Calculated properties

At the HISS level, a Ga dangling bond (backed by three As) near the interface of Al2O3 on In0.5Ga0.5As(110) (1.2 Å into the In0.5Ga0.5As from interface 1, the upper (110) face of In0.5Ga0.5As against Al2O3, total charge +1, reaction: Ga-H + H in a bond of the channel → bare Ga + H2) (remark: one path at one site in one model; the bonds that change differ from those named; not checked against measurements) shows an activation energy of the reverse reaction of 1.36 eV.